First-principles data

According to r2SCAN, rhombohedral BaTiO3 [R3m] (+1.5% isotropic strain within the (0001) plane) has an energy relative to the unstrained structure of 5.187 meV/atom and a half-trace of the in-plane stress tensor (compression negative) of 4.531 GPa.

At the PBEsol level, Na2PtH4 [I4/mmm] (+2% biaxial (001) strain at constant perpendicular cell length) shows an energy relative to the unstrained structure of 1.480 meV/atom and a half-trace of the in-plane stress tensor (compression negative) of 1.133 GPa.

At the PBE level, wurtzite SiC (-1% isotropic strain within the (10-10) plane) shows an energy relative to the unstrained structure of 4.067 meV/atom and a half-trace of the in-plane stress tensor (compression negative) of -5.574 GPa.

According to SevenNet-l3i5 (machine-learned potential), fcc Ag (-1.5% isotropic strain within the (001) plane) has an energy relative to the unstrained structure of 1.931 meV/atom and a half-trace of the in-plane stress tensor (compression negative) of -1.198 GPa.

According to PET-OMAD-S (machine-learned potential), rhombohedral NaN3 (+1% strain applied along the [0001] axis) has an energy relative to the unstrained structure of 0.327 meV/atom and a uniaxial stress (tension positive) of 0.704 GPa.

According to PET-MAD-S 1.6 (machine-learned potential), zinc-blende GaSb (+1.5% strain applied along the [111] axis) has an energy relative to the unstrained structure of 1.767 meV/atom and a uniaxial stress (tension positive) of 1.313 GPa.

At the PBEsol level, GeSi3 [P3m1] (-1.5% uniaxial strain along [0001], other dimensions held) shows an energy relative to the unstrained structure of 2.991 meV/atom and a uniaxial stress (tension positive) of -3.125 GPa.

According to PET-OMat-S (machine-learned potential), GaBP2 [P3m1] (+1.2% isotropic strain within the (0001) plane) has an energy relative to the unstrained structure of 3.093 meV/atom and a half-trace of the in-plane stress tensor (compression negative) of 2.512 GPa.